[BEEF-vdW] MnP-type NiSi, -3% [001] uniaxial strain: near-Fermi-level density of states (DOS, window half-width ≈ 0.2 eV) = 0.255 states/eV per atom, strain energy = 3.756 meV/atom, uniaxial stress (+ tensile, − compressive) = -3.293 GPa
[optB88-vdW] B2 CoGa (Pm-3m, cubic), [001]–[110] shear strain: +4.5%: near-Fermi-level density of states (DOS, window half-width ≈ 0.2 eV) = 0.777 states/eV per atom, average vF = 2.488 10⁵ m/s, strain energy = 7.433 meV/atom, shear component of the stress tensor = 4.323 GPa